rutile TiO₂ supercell (8 formula units) with 1 Er and 1 Ta substituting for Ti atoms, lowest arrangement found, stress-free, space group Cm, the ideal rutile cell's axes a ≤ b by r²SCAN+rVV10 (remark: not checked against measurements; undoped rutile TiO2 comes out much too soft; includes local shifts around the defects) → mean Ti polar displacement along the a axis 0.030 Å, average polar displacement of Ti along b 0.030 Å, average Ti polar off-centering along c 0.004 Å
TaN [#187], cleavage fracture on (112̄0) planes, WC-type structure, cut between atomic planes 1.47 Å apart, with Ta and N outermost on both sides by r²SCAN → bonds cut per unit area of the cleavage plane 27.3 per nm², longitudinal elastic constant normal to the plane 677 GPa
CCOH/Ir(211) adsorption system by rev-vdW-DF2 → sum of net atomic Bader charges over the adsorbate -0.44 e, change in work function due to adsorption of one adsorbate per 1.09 nm² -0.29 eV, highest unscaled harmonic adsorbate frequency ω_max 3613 cm⁻¹
a-TiO₂ (4.1 OH/nm²), reaction Ru(tmm)(CO)3 → Ru(tmm)(CO)2* + CO (Ru(tmm)(CO)3 = tricarbonyl(trimethylenemethane)ruthenium) at a full inhibitor layer of acetylacetone (enol) (bound by Hacac + OH* → C5H7O2* + H2O; 2.0 per nm²), 1.46 nm² cell by r²SCAN+rVV10 (remark: not checked against measurements; one patch of a glass that a learned potential made) → ΔEr for forming the adsorbed products from the non-interacting reactants 0.52 eV, reaction energy to the fully separated products, referenced to the separated reactants 0.74 eV
zinc-blende SiGe, native silicon interstitial (Siᵢ), an ordered alloy, charge +2, Td symmetry, local vibrational mode: the 2nd highest of 2 found about its light atoms, mostly of atoms other than the defect's Si, 3-fold degenerate, in a phonon gap by r²SCAN (remark: further local modes may be missing) → fraction of the mode's kinetic energy on a Ge atom 2.85 Å from the defect's Si atom (2nd largest fraction among 4 such atoms) 0.03, fraction of the mode's kinetic energy on a Ge atom 2.85 Å from the defect's Si atom (3rd largest fraction among 4 such atoms) 0.02, fraction of the mode's kinetic energy on a Ge atom 2.85 Å from the defect's Si atom (4th largest fraction among 4 such atoms) 0.02
SiH2(NHtBu)2 adsorbed on Si(100)-(2×1), with one F on each dimer atom, coverage 0.42 per nm², intact by r²SCAN+rVV10 → E_def(surface) 0.06 eV, adsorbate strain energy (distortion/interaction analysis) 0.11 eV, adsorbate-surface interaction energy E_int at the adsorbed geometry -0.80 eV, non-local van der Waals contribution to the adsorption energy -0.40 eV
reaction Al(CH3)2Cl* → Al(CH3)2* + Cl* on Al-terminated θ-CuAl2(001) precovered with 2.2 acac per nm², 1.83 nm² cell, acac: acetylacetonate by harmonic transition-state theory on RPBE//rev-vdW-DF2 (remark: the surface itself rearranges; the layer has a lower arrangement that the search missed; the saddle has no imaginary mode on a rigid slab; may be too fast, as any rise to the separated fragments isn't counted; the reactant is unbound in this method, so this means little) → log10 of the forward rate coefficient in s⁻¹ at 200 °C 1.9, log10 of the forward rate coefficient in s⁻¹ at 300 °C 3.7, log10 of the forward rate coefficient in s⁻¹ at 400 °C 5.0
the reactant complex of the gas-phase insertion AlH(CH3)2 + SiH2 → AlH(SiH2CH3)(CH3), singlet by ωB97X-D3(BJ) → Al-C bond length (bond that breaks during the reaction) 1.95 Å, Mayer bond order (MBO) of the Al–C bond cleaved during the reaction 1.09, distance between the Al and Si atoms that become bonded in the reaction 2.57 Å, Mayer bond order of the Al–Si bond formed in the reaction 0.51, distance between the Si and C atoms that become bonded in the reaction 3.88 Å, Mayer bond order of the Si–C bond formed in the reaction 0.00